DFT-PBEsol run on NbV, (010) surface slab, about 14 Å thick ({110} on the underlying cubic axes), with Cr for the outermost V finished: vacuum work function = 4.49 eV
DFT-PBEsol run on TiWAgCu₂ (I4mm, tetragonal), (110) facet, 7.7 Å film finished: vacuum work function = 4.27 eV